DFT results

We ran DFT-r2SCAN on Na2ThF6 (P-62m) and found that its bulk modulus B_0 is 60 GPa.
When MgCdZn2S4 (P3m1) (+0.5% biaxial strain in the (0001) plane) is calculated with DFT-PBEsol, the atomic volume is 21.5 Å^3/atom.
We ran DFT-PBE on nickel diantimonide (NiSb2) (No. 58) and found that its density of states within about 0.2 eV of the Fermi energy is 0.431 states/eV per atom.
When AlB5N3P3 (No. 38) is calculated with GFN1-xTB (tight binding), the atomic volume is 12.5 Å^3/atom.
We ran DFT-PBE on HfTi2VS8 (Pmmm) (+2% biaxial strain in the (100) plane) and found that its magnetic moment per atom is 0.07 Bohr magnetons per atom.
When PbZn2GeO6 (No. 146) is calculated with SevenNet-l3i5 (machine-learned potential), the bulk modulus B_0 is 160 GPa.
We ran GLLB-SC on AlSc2InN4 (No. 115) (under uniaxial strain of -0.75% in the [100] direction) and found that its calculated band-gap energy is 3.15 eV.
We ran LDA (VWN) on Ta3Nb2C5 (No. 12) and found that its density of states within about 0.2 eV of the Fermi energy is 0.351 states/eV per atom.
We ran DFT-PBE on SnCSi6 (P-42m) and found that its atomic volume is 19.0 Å^3/atom.
When HgMg3O4 (No. 65) ((100) biaxial strain, ε_∥ = -2.25%, ε_⊥ = 0) is calculated with DFT-PBE, the average nearest-neighbor distance is 2.120 Å, the minimum first-shell distance around O is 2.057 Å and the longest O–neighbour distance in the first coordination sphere is 2.374 Å.
When LuNaO2 (No. 166) is calculated with PBE0@PBE, the calculated minimum direct band gap is 6.360 eV.
Experiment gives unstrained HfB2 (P6/mmm) a band gap of 0 eV (a metal, no gap). We ran DFT-r2SCAN on hafnium diboride (HfB2) (No. 191) (same cell size and shape as TiB2) and found that its calculated band-gap energy is 0.00 eV.